First-principles data

| Crystal | Space group | System | Theory | Result |
|---|---|---|---|---|
| W<sub>4</sub>Ti | I4/m | - | PET-OMAD-S (machine-learned potential) | lowest ω<sub>opt</sub>(Γ) (< 0 if imaginary) 145.9 cm⁻¹ |
| PbSn | I-4m2 | - | PET-MAD-S 1.6 (machine-learned potential) | lowest ω<sub>opt</sub>(Γ) (< 0 if imaginary) 29.08 cm⁻¹ |
| 2H-CuInO2 | P63/mmc | - | DFT (PBE) | lowest ω<sub>opt</sub>(Γ) (< 0 if imaginary) 36.33 cm⁻¹ |
| CaCuCl4 | - | sheet | DFT (PBEsol) | lowest ω<sub>opt</sub>(Γ) (< 0 if imaginary) -154.9 cm⁻¹ |
| layered lithium cobalt dioxide | R-3m | [0001] axis strained uniaxially by +1% | PET-OMAD-S (machine-learned potential) | lowest ω<sub>opt</sub>(Γ) (< 0 if imaginary) 235.3 cm⁻¹ |
| ordered PbHf<sub>0.5</sub>Ti<sub>0.5</sub>O<sub>3</sub> | P4mm | - | DFT (PBEsol) | lowest ω<sub>opt</sub>(Γ) (< 0 if imaginary) 38.45 cm⁻¹; ⟨ε<sub>∞</sub>⟩ 6.560; static refractive index n(0) averaged over directions 2.561; birefringence Δn (n<sub>e</sub> − n<sub>o</sub>) -0.082 |
| ordered W<sub>0.8</sub>Mo<sub>0.2</sub>N | P-6m2 | - | MACE-MPA-0 (machine-learned potential) | lowest ω<sub>opt</sub>(Γ) (< 0 if imaginary) 72.54 cm⁻¹ |
| Li<sub>2</sub>GeMoO<sub>6</sub> | R-3 | - | optB88-vdW | lowest ω<sub>opt</sub>(Γ) (< 0 if imaginary) -90.12 cm⁻¹ |
| ScH2F | P4/mmm | - | PW91 | lowest ω<sub>opt</sub>(Γ) (< 0 if imaginary) -250.7 cm⁻¹ |
| LaB<sub>2</sub> | I4/mmm | - | PET-OMat-S (machine-learned potential) | lowest ω<sub>opt</sub>(Γ) (< 0 if imaginary) 90.94 cm⁻¹ |
| ordered Si<sub>0.5</sub>Sn<sub>0.5</sub> | P3m1 | - | DFT (PBE) | lowest ω<sub>opt</sub>(Γ) (< 0 if imaginary) 47.41 cm⁻¹ |
| wurtzite SiGe | P63mc | - | DFT (r2SCAN) | lowest ω<sub>opt</sub>(Γ) (< 0 if imaginary) 77.78 cm⁻¹ |
| Ba<sub>2</sub>SnNbO<sub>6</sub> | P4/mmm | - | SevenNet-l3i5 (machine-learned potential) | lowest ω<sub>opt</sub>(Γ) (< 0 if imaginary) 74.36 cm⁻¹ |
| Hf3Ru2N5 | Immm | - | SevenNet-l3i5 (machine-learned potential) | lowest ω<sub>opt</sub>(Γ) (< 0 if imaginary) -265.4 cm⁻¹ |
| cuprite red copper oxide | - | - | DFT (PBEsol) | lowest ω<sub>opt</sub>(Γ) (< 0 if imaginary) 64.58 cm⁻¹ |
| Bi | I41/amd | - | DFT (LDA) | lowest ω<sub>opt</sub>(Γ) (< 0 if imaginary) 41.08 cm⁻¹ |
| AgFeHf<sub>2</sub>O<sub>6</sub> | R3 | - | PET-OMat-S (machine-learned potential) | lowest ω<sub>opt</sub>(Γ) (< 0 if imaginary) 81.72 cm⁻¹ |
| TiSiC<sub>2</sub> | P6<sub>3</sub>mc | - | MACE-MPA-0 (machine-learned potential) | lowest ω<sub>opt</sub>(Γ) (< 0 if imaginary) 51.75 cm⁻¹ |
| 3C-SiC | F-43m | +1% biaxial strain in the (111) plane, other dimensions held | DFT (PBEsol) | lowest ω<sub>opt</sub>(Γ) (< 0 if imaginary) 765.0 cm⁻¹ |
| ordered Ta<sub>0.25</sub>Nb<sub>0.75</sub>Sb | Pmm2 | - | MACE-MPA-0+D3(BJ) (machine-learned potential) | lowest ω<sub>opt</sub>(Γ) (< 0 if imaginary) 60.19 cm⁻¹ |
| hexagonal gallium mononitride | - | - | GFN1-xTB (tight binding) | lowest ω<sub>opt</sub>(Γ) (< 0 if imaginary) 97.16 cm⁻¹ |
| Sn3SiC4 | P-43m | - | PBE+D3 | lowest ω<sub>opt</sub>(Γ) (< 0 if imaginary) 142.2 cm⁻¹ |
| CuInSSe | Pmm2 | - | DFT (r2SCAN) | lowest ω<sub>opt</sub>(Γ) (< 0 if imaginary) 55.85 cm⁻¹ |
| Ti2S3Se | P3m1 | - | DFT (LDA) | lowest ω<sub>opt</sub>(Γ) (< 0 if imaginary) 44.05 cm⁻¹ |
| Pt<sub>2</sub>ZnSn | F-43m | pressure: 12 GPa | PET-OMAD-S (machine-learned potential) | lowest ω<sub>opt</sub>(Γ) (< 0 if imaginary) 120.4 cm⁻¹ |
| AuCuHgI<sub>4</sub> | P222 | - | DFT (PBE) | lowest ω<sub>opt</sub>(Γ) (< 0 if imaginary) 19.17 cm⁻¹ |
| Fe2P-type barium dichloride | - | uniaxially strained by -3% along [0001], zero transverse strain | DFT (PBEsol) | lowest ω<sub>opt</sub>(Γ) (< 0 if imaginary) 52.01 cm⁻¹; ⟨ε<sub>∞</sub>⟩ 3.460 |
| GdB5C | P4mm | - | MACE-MPA-0 (machine-learned potential) | lowest ω<sub>opt</sub>(Γ) (< 0 if imaginary) 14.15 cm⁻¹ |
| antifluorite dilithium telluride | - | - | DFT (r2SCAN) | lowest ω<sub>opt</sub>(Γ) (< 0 if imaginary) 251.2 cm⁻¹; ⟨ε<sub>∞</sub>⟩ 4.559; static refractive index n(0) averaged over directions 2.135; birefringence Δn (n<sub>e</sub> − n<sub>o</sub>) 0.000 |
| Sr<sub>2</sub>LaNbO<sub>6</sub> | Pmm2 | - | DFT (PBEsol) | lowest ω<sub>opt</sub>(Γ) (< 0 if imaginary) -51.88 cm⁻¹ |
| ordered NbAs<sub>0.5</sub>P<sub>0.5</sub> | Imm2 | under biaxial strain of -1% in the (001) plane | DFT (PBE) | lowest ω<sub>opt</sub>(Γ) (< 0 if imaginary) 156.1 cm⁻¹ |
| hcp elemental lithium | P6<sub>3</sub>/mmc | under +3.6% shear between [11-20] and [1-100] | RPBE | lowest ω<sub>opt</sub>(Γ) (< 0 if imaginary) 116.3 cm⁻¹ |